DFT results

According to PET-OMat-S (machine-learned potential), the Sn_Ga defect in tetragonal Ag2InGaTe4 [I-4, #82] (1 out of 4) has an energy of substitution of 0.73 eV. At the r2SCAN meta-GGA level, the Li_Mg defect in hexagonal Mg2Sc [P63/mmc, #194] (1 out of 16) shows an energy of substitution of 0.22 eV. According to r2SCAN meta-GGA, the Ba_Cs defect in rock-salt CsF (1 out of 16) has an energy of substitution of 0.35 eV. According to BLYP, the Ni_Ir defect in tetragonal Ti2Ru2IrRhAl2 [I4mm, #107] (1 out of 4) (remark: doubtful: it includes the strain energy of another functional's geometry) has an energy of substitution of 1.19 eV. According to DFT (PBE), the Bi_S defect in rhombohedral AgInSSe [R3m, #160] (1 out of 7) (remark: doubtful: it includes the strain energy of another functional's geometry) has an energy of substitution of 1.74 eV. At the r2SCAN meta-GGA level, P substituting for O (next to 3 Cd and 3 Mg) in Mg2CdO3 [P-3m1] (1 in 12) shows an energy of substitution of 6.94 eV. According to r2SCAN meta-GGA, P substituting for Te (site 2 of 2) in Cd6SSe3Te2 [P3m1] (1 in 6) (remark: doubtful) has an energy of substitution of 1.46 eV. According to DFT (PBEsol), the Cu_Li defect in tetragonal Li2FeCoP2 [P-4m2, #115] (1 out of 8) (remark: doubtful: it includes the strain energy of another functional's geometry) has an energy of substitution of 1.06 eV.